Simulation summary

β-Si3N4 (space group P63/m), Y on Si's site, charge 0, spin 1/2, about Cs symmetry, nucleus: N with 2 Si at 1.73 Å and 1 Y at 2.17 Å, with the most spin | HSE06 | ¹⁴N isotropic hyperfine coupling constant 21.9 MHz | ¹⁴N dipolar HFCC A_dip (A∥ = A_iso + 2A_dip) 33.6 MHz | quadrupolar coupling constant C_Q for nitrogen-14 4.88 MHz | quadrupole asymmetry parameter 0.83 | ∫(ρ↑ − ρ↓) dV over the atom's Voronoi cell 0.687 electrons | site-projected net spin of s character (PAW sphere) 0.017 electrons